Calculated properties

- orthorhombic Ga3InN4 (space group No. 25), O at the N position (next to 2 Ga and 2 In), 1 in every 16 substituted: rMS-RPBEl (remark: doubtful: it includes the strain energy of another functional's geometry) substitution energy -1.8 eV
- rhombohedral Au3In3Sb (space group No. 148), Pb at the In position, 1 in every 12 substituted: r2SCAN (remark: doubtful: it includes the strain energy of another functional's geometry) substitution energy 0.2 eV
- orthorhombic Ga2InN3 (space group No. 31), Cd at the In position, 1 in every 4 substituted: r2SCAN substitution energy 2.3 eV
- orthorhombic RhTi3 (space group No. 63), Ta at the Ti position (site 1 of 2), 1 in every 24 substituted: r2SCAN substitution energy 0.2 eV